Computed values

Formula, Space group, Case, Method, Remark, ¹⁷⁷Hf isotropic hyperfine parameter a_iso [MHz], Dipolar ¹⁷⁷Hf hyperfine coupling constant T (A∥ = a_iso + 2T) [MHz]
hafnium dioxide, "Pca21, orthorhombic", "H_i-O_i complex, charge 0, spin 1/2, about C1 symmetry, nucleus: Hf with 7 O at 2.02 to 2.24 Å, 2.08 Å from the atom with the most spin", PBEsol on HSE06 geometries, this charge is never the stable one; the electron may be partly the host's own; the isotropic part lacks core polarization, -18.2, -0.44